In-Ga-Zn oxide (amorphous, 5:1:6 metal atomic ratio), O atom (bonded to 2 In and 1 Ga; to 3 In and 1 Ga without the defect; 3.43 Å from the defect) at interstitial H (charge -1; as a hydroxyl; nearest metals Zn at 2.6 Å, In at 2.7 Å, Ga at 2.8 Å, Zn at 2.8 Å and In at 2.8 Å) | r²SCAN (remark: such values missed their lab check; a learned potential made the glass; it may ionize in a larger cell; metals trap two of the electrons, and in HSE06 such forms are almost never as stable as charge +1) | quadrupole coupling C_Q of ¹⁷O: 4.26 MHz | field-gradient asymmetry η: 0.57
a-In-Zn-O (cation ratio In:Zn = 5:1), O atom (bonded to 2 In and 2 Zn; to 3 In and 1 Zn without the defect; 3.84 Å from the defect) at an O vacancy holding one H (charge -1; as H on metal; the missing O was bonded to 4 In; nearest metals In at 2.0 Å, In at 2.2 Å, In at 2.3 Å, In at 2.4 Å and Zn at 3.3 Å) | HSE06 on r2SCAN geometries (remark: such values missed their lab check; a learned potential made the glass; it may ionize in a larger cell; metals trap two of the electrons, and in HSE06 such forms are almost never as stable as charge +1) | quadrupole coupling C_Q of ¹⁷O: -2.37 MHz